Formula; System; Theory; Remark; Momentum-transfer cross section at 100 eV [Å²]; Momentum-transfer cross section at 300 eV [Å²]; Momentum-transfer cross section at 1000 eV [Å²]; Momentum-transfer cross section at 3000 eV [Å²]
isolated neutral Ar–Ar atom pair; energy: CM frame, scattering: classical, potential: repulsive part, state: lowest found; scalar-relativistic MP2; "the same calculation in r2SCAN missed its lab check on noble gases' repulsion below 80 eV; less sure, as one determinant describes the pair poorly"; 3.74; 2.06; 0.895; 0.384